Computed values

| Compound | Symmetry | Case | Method | Remark | Result |
|---|---|---|---|---|---|
| TiSi2-type TiGe₂(100) surface | - | 6.2 Å film | PBEsol | doubtful: it includes the strain energy of another functional's geometry | surface energy σ 1.82 J/m2 |
| HfTiN | Cmmm | - | PBEsol | - | lowest Γ-point phonon frequency excluding acoustic modes (imaginary reported as negative) 59.56 cm^-1 |
| NbSnS₄ | P3m1 | - | rev-vdW-DF2 | - | N(E) within ~0.4 eV of EF 0.329 states/eV per atom |
| Ta2NbC3 | Immm | - | PBEsol | - | volume per atom 11.0 Å³ per atom |